Compound; Case; Theory; Result
the second transition state in the aqueous cleavage of the Si-O bond of SiF3-OPO(OH)2 (a cluster model of phosphosilicate glass) by H3PO4; "3 further explicit waters, etchant at 1 mol/L, associative path; at this point: Si-O breaks and 2 H transfers"; ωB97M-V/SMD//B3LYP-D4; "Si-O Wiberg bond order (bond to the leaving group) 0.22; IAO atomic charge at the Si centre 2.08 e; IAO atomic charge on the departing O atom -0.98 e"
first transition state in the aqueous cleavage of the Si-O bond of Si(CH2Cl)(CH3)2-OSiH3 (a cluster model of a silylated oxide or low-k film) by water; "3 further explicit waters, in pure water, associative path; at this point: Si-O forms"; ωB97M-V/SMD//B3LYP-D4; "Si-O Wiberg bond order (bond to the leaving group) 0.55; IAO atomic charge at the Si centre 1.54 e; IAO atomic charge on the departing O atom -1.00 e; Wiberg bond index of the forming Si–O bond 0.40"
third intermediate in the aqueous cleavage of the Si-O bond of Si(OH)2F-OH by acid hydrolysis with H3O⁺; "3 further explicit waters, etchant at 1 mol/L, associative path; at this point: adduct"; ωB97M-V/SMD//B3LYP-D4; "Si-O Wiberg bond order (bond to the leaving group) 0.38; IAO atomic charge at the Si centre 1.94 e; IAO atomic charge on the departing O atom -0.69 e"
the second transition state in the aqueous cleavage of the Si-O bond of SiF3-OSi(OH)3 (a cluster model of SiO2) by H3PO4; "2 further explicit waters, etchant at 1 mol/L, associative path; at this point: Si-O forms"; ωB97M-V/SMD//B3LYP-D4; "Si-O Wiberg bond order (bond to the leaving group) 0.62; IAO atomic charge at the Si centre 2.00 e; IAO atomic charge on the departing O atom -1.03 e; Wiberg bond index of the forming Si–O bond 0.09"
first TS for hydrolysing the Si-O bond of the Si(OH)2F-OSi(OH)3 cluster, a model of SiO2, in acid with H3O⁺ in water; "no further explicit waters, etchant at 1 mol/L, associative path; at this point: Si-O forms and H transfer"; ωB97M-V/SMD//B3LYP-D4; "Si-O Wiberg bond order (bond to the leaving group) 0.51; IAO atomic charge at the Si centre 2.00 e; IAO atomic charge on the departing O atom -0.81 e; Wiberg bond index of the forming Si–O bond 0.22"
fourth transition state in the aqueous cleavage of the Si-O bond of SiF3-OAl(OH)2(H2O) (a cluster model of a silicate of Al) by HF with H3O⁺; "3 further explicit waters, etchant at 1 mol/L, its parts already together, associative path; at this point: 2 H transfers"; ωB97M-V/SMD//B3LYP-D4; "Si-O Wiberg bond order (bond to the leaving group) 0.45; IAO atomic charge at the Si centre 1.98 e; IAO atomic charge on the departing O atom -0.85 e"
intermediate in the aqueous cleavage of the Si-O bond of Si(OSiH3)3-OSiH3 (a cluster model of SiO2) by HO2⁻ (keeping its O-O bond); "3 further explicit waters, etchant at 1 mol/L, associative path; at this point: adduct"; ωB97M-V/SMD//B3LYP-D4; "Si-O Wiberg bond order (bond to the leaving group) 0.67; IAO atomic charge at the Si centre 1.84 e; IAO atomic charge on the departing O atom -1.01 e"
INT3 of Si-O bond hydrolysis in the Si(OH)2F-OSi(OH)3 cluster model of SiO2 in water; "2 further explicit waters, in pure water, associative path; at this point: adduct"; ωB97M-V/SMD//B3LYP-D4; "Si-O Wiberg bond order (bond to the leaving group) 0.36; IAO atomic charge at the Si centre 1.93 e; IAO atomic charge on the departing O atom -0.86 e"
second transition state in the aqueous cleavage of the Si-O bond of SiF3-OZr(OH)3 (a cluster model of a silicate of Zr) by water; "3 further explicit waters, in pure water, associative path; at this point: 2 H transfers"; ωB97M-V/SMD//B3LYP-D4; "Si-O Wiberg bond order (bond to the leaving group) 0.70; IAO atomic charge at the Si centre 1.98 e; IAO atomic charge on the departing O atom -0.96 e"